CF<sub>2</sub> on the (101) surface of α-cristobalite SiO<sub>2</sub> carrying 4.9 Si–CH<sub>3</sub> groups per nm² (associative (non-dissociative) adsorption at 0.61 nm⁻²) was studied in r²SCAN+rVV10 (remark: at best metastable, as a reacted form is lower in r2SCAN+rVV10), where its shortest nonbonded distance from adsorbate C to surface O equals 2.90 Å and its largest change in C-F bond length on adsorption equals 0.004 Å.